{"formula": "orthorhombic CoLaB4", "sg": "#55", "xc": "r²SCAN", "formation energy [eV atom⁻¹]": -0.39}
{"formula": "tetragonal Mn2SiO6", "sg": "#136", "xc": "r2SCAN+U", "formation energy [eV atom⁻¹]": -2.21}
{"formula": "triclinic Ga3NiO3", "sg": "#1", "xc": "r²SCAN", "formation energy [eV atom⁻¹]": -1.56}
{"formula": "triclinic Au3Sc2P4", "sg": "#2", "xc": "r2SCAN+rVV10", "formation energy [eV atom⁻¹]": -0.69}
{"formula": "monoclinic ZrScSrN3", "sg": "#13", "xc": "r²SCAN", "formation energy [eV atom⁻¹]": -1.74}
{"formula": "tetragonal Cr9Te", "sg": "#129", "xc": "r2SCAN+rVV10", "formation energy [eV atom⁻¹]": 0.01}
{"formula": "monoclinic Ni6Y3N", "sg": "#12", "xc": "r²SCAN", "formation energy [eV atom⁻¹]": -0.58}
{"formula": "rhombohedral CoMn3Ti2", "sg": "#166", "xc": "r²SCAN", "formation energy [eV atom⁻¹]": -0.19}
{"formula": "orthorhombic Ga3Zr5Ac", "sg": "#71", "xc": "r²SCAN", "formation energy [eV atom⁻¹]": -0.39}
{"formula": "In4W2CON6", "sg": "P31", "xc": "r²SCAN", "formation energy [eV atom⁻¹]": -0.24}
{"formula": "orthorhombic CrMg5As4", "sg": "#24", "xc": "r2SCAN+rVV10", "formation energy [eV atom⁻¹]": -0.61}
{"formula": "triclinic Ag3As2", "sg": "#2", "xc": "r2SCAN+rVV10", "formation energy [eV atom⁻¹]": 0.03}